{"formula": "Mo2CuNi", "sg": "Pmm2", "xc": "HISS", "V/N [Å3/atom]": 13.0}
{"formula": "In3GaN2As2", "sg": "Cm", "xc": "PET-MAD-S 1.6+D3(BJ) (machine-learned potential)", "remark": "without LO-TO splitting", "highest phonon wavenumber at q = 0 (without LO–TO splitting) [1/cm]": 540}
{"formula": "Y2CuAl3", "sg": "P3m1", "xc": "DFT-PBEsol", "remark": "doubtful", "intraband plasma frequency ω_p (E ∥ c) [eV]": 1.790}
{"formula": "KAcPb2Se4", "sg": "I4/mmm", "xc": "DFT-r2SCAN", "V/N [Å3/atom]": 31.2}
{"formula": "rocksalt PbSe", "sg": "Fm-3m", "case": "under uniaxial strain of -3.6% in the [111] direction", "xc": "N12", "elastic strain energy [meV atom⁻¹]": 5.553, "longitudinal stress in uniaxial tension (+) or compression (−) [GPa]": -1.599}
{"formula": "InGa5As6", "sg": "P31m", "xc": "PET-OMAD-S (machine-learned potential)", "ΔE_f [eV per atom]": -0.28}
{"formula": "Cs4H4TeSSe2", "sg": "Cm", "xc": "DFT-r2SCAN", "theoretical energy band gap [eV]": 3.15}
{"formula": "CaMgGe", "sg": "P63/mmc", "xc": "DFT-PBEsol", "V/N [Å3/atom]": 22.6}